Calculated properties

formula, system, functional, remark, "common logarithm of the reaction probability per surface collision from the gas phase at 300 °C, layer blocking not included"
(CH3)3CNH2* dissociation to (CH3)3CNH* + H* on CH2CHCHCH2/Mo(110) with 1.8 CH2CHCHCH2 species/nm², 1.12 nm² cell, harmonic transition-state theory on r²SCAN+rVV10//rev-vdW-DF2, "the same calculation in rev-vdW-DF2 missed its lab check on clean surfaces' barriers; the layer has a lower arrangement that the search missed; any barrier to entering the layer is left out; may be too fast, as any rise to the separated fragments isn't counted", 0.0